We ran r2SCAN+D4 on ordered Ga₀.₅Al₀.₅As(112̄0) (P3m1) (d_slab = 4.0 Å) and found that its surface energy is 0.71 J/m2.

When ordered Ba₂Hg₀.₅Cd₀.₅Sn(101̄0) (R3̄m) (d_slab = 5.2 Å) is calculated with DFT-PBE, the surface energy is 0.48 J/m2.

We ran PET-OMAD-S (machine-learned potential) on In₂Ga(001) (I4/mmm) (d_slab = 12.6 Å) and found that its surface energy is 0.45 J/m2.

When monoclinic HfO₂(010) (d_slab = 10.4 Å) is calculated with MACE-MPA-0+D3(BJ) (machine-learned potential), the surface energy is 2.81 J/m2.

When hexagonal close-packed Ru(101̄0) (d_slab = 9.4 Å) is calculated with EAM (force field), the surface energy is 2.93 J/m2.

When NiAs-type CrTe(101̄0) (d_slab = 14.0 Å) is calculated with CHGNet 0.3.0 (machine-learned potential), the surface energy is 0.15 J/m2.

We ran DFT-PBEsol on HfSiO₄(110) (F4̄3m) (d_slab = 11.7 Å) and found that its surface energy is 1.58 J/m2.

When the (100) surface of Pb3Se2Te (Immm) (6.7 Å film) is calculated with PW91 (remark: doubtful: it includes the strain energy of another functional's geometry), the surface energy is 0.52 J/m2.

When Cd₂ZnS₂Se(010) (Cm) (d_slab = 6.0 Å) is calculated with PET-MAD-S 1.6 (machine-learned potential), the surface energy is 0.46 J/m2.

When the (001) surface of rock-salt ScP (Fm-3m) (10.5 Å film) is calculated with PET-MAD-S 1.6 (machine-learned potential), the surface energy is 0.86 J/m2.

We ran DFT-PBE on Ni₂Cu₃(110) (I4/mmm) (d_slab = 7.0 Å) (remark: doubtful: it includes the strain energy of another functional's geometry) and found that its surface energy is 2.10 J/m2.

When C38-type MnAlGe(100) (d_slab = 7.8 Å) is calculated with MACE-MPA-0 (machine-learned potential), the surface energy is 1.42 J/m2.

We ran DFT-PBE on the (11-20) surface of TaPbSe2 (P-6m2) (3.5 Å film) and found that its surface energy is 0.70 J/m2.

We ran revPBE+D3(BJ) on AuCuCd₂Pb₂(110) (F222) (d_slab = 7.1 Å) (remark: doubtful: it includes the strain energy of another functional's geometry) and found that its surface energy is 1.08 J/m2.

We ran DFT-r2SCAN on low-temperature Ni₃Sn₂(100) (d_slab = 3.5 Å) (remark: doubtful: it includes the strain energy of another functional's geometry) and found that its surface energy is 1.39 J/m2.

When WSiC₂(112̄0) (P3m1) (d_slab = 7.7 Å) is calculated with DFT-PBEsol, the surface energy is 2.25 J/m2.

We ran DFT-PBEsol on HfTa₂O₆(112̄0) (P3̄m1) (d_slab = 7.2 Å) and found that its surface energy is 0.69 J/m2.

We ran MACE-MPA-0 (machine-learned potential) on TiNbGe₂Si₂(100) (C2) (d_slab = 8.5 Å) and found that its surface energy is 1.67 J/m2.

When TiCd(100) (P4/nmm) (d_slab = 10.0 Å) is calculated with DFT-PBE, the surface energy is 1.47 J/m2.

We ran DFT-PBE on YbTlSSe(112̄0) (R3m) (d_slab = 8.4 Å) and found that its surface energy is 0.26 J/m2.

When the (110) surface of L10 NiZn (P4/mmm) (11.5 Å film) is calculated with DFT-PBEsol (remark: doubtful: it includes the strain energy of another functional's geometry), the surface energy is 1.94 J/m2.

We ran DFT-r2SCAN on the (11-20) surface of Cd2HgZn2S5 (R3m) (6.0 Å film) and found that its surface energy is 0.40 J/m2.

When the (100) surface of CaMnBi2 (P4/nmm) (9.0 Å film) is calculated with DFT-PBE (remark: not the ground state; doubtful: it includes the strain energy of another functional's geometry), the surface energy is 0.52 J/m2.

We ran DFT-PBE on In₂GaAs₃(100) (I4̄m2) (d_slab = 8.4 Å) (remark: doubtful: it includes the strain energy of another functional's geometry) and found that its surface energy is 0.46 J/m2.